{"compound": "YBiO₄", "space_group": "P2₁/c", "method": "HSE06+D3", "calculated Eg (direct) [eV]": 2.66, "calculated band gap including spin-orbit coupling [eV]": 2.62, "density [g cm⁻³]": 7.74, "ΔE vs. competing phases [meV per atom]": 9}
{"compound": "Cs2Pr6MgBr20", "space_group": "Fm-3m", "method": "r2SCAN+rVV10", "G-modulus [GPa]": 15, "tensile modulus [GPa]": 40}